First-principles data

InAl5N6 (indium aluminum nitride) (P3m1); PET-MAD-S 1.6 (machine-learned potential); enthalpy of formation: -1.33 eV/atom
BiVO4 (Cmmm); GGA-PBEsol (remark: doubtful: it includes the strain energy of another functional's geometry); enthalpy of formation: -1.74 eV/atom
TaNiAl2 (I4/mmm); GGA-PBEsol; enthalpy of formation: -0.10 eV/atom
CdMnS2 (cadmium manganese sulfide) (Cm); GGA-PBEsol; enthalpy of formation: -0.52 eV/atom
alpha-lead(II) fluoride (Pnma); LDA (remark: doubtful: it includes the strain energy of another functional's geometry); enthalpy of formation: -2.59 eV/atom; vs lab value: formation enthalpy -664 kJ/mol (orthorhombic)
spinel In2ZnO4 (Fd-3m); GGA-PBE; enthalpy of formation: -1.51 eV/atom
CuAu-type copper indium diselenide; MACE-MPA-0+D3(BJ) (machine-learned potential); enthalpy of formation: -0.41 eV/atom; vs lab value: CuInSe2 (I-42d): formation enthalpy -200 kJ/mol
GeCO4 (F-43m); MS2 (remark: doubtful: it includes the strain energy of another functional's geometry); enthalpy of formation: -0.98 eV/atom
tantala (C2/m); r²SCAN; enthalpy of formation: -2.96 eV/atom; vs lab value: Ta2O5 (phase not stated): formation enthalpy -2040 kJ/mol (298 K)
tungsten disilicide (Fm-3m); GGA-PBE; enthalpy of formation: 0.53 eV/atom; vs lab value: WSi2 (I4/mmm): formation enthalpy -91.8 kJ/mol
W3ReS8 (tungsten rhenium sulfide) (P-6m2); optB86b-vdW (remark: doubtful: it includes the strain energy of another functional's geometry); enthalpy of formation: -0.84 eV/atom
MgLa4V3O12 (P-1); PBE+U; enthalpy of formation: -3.33 eV/atom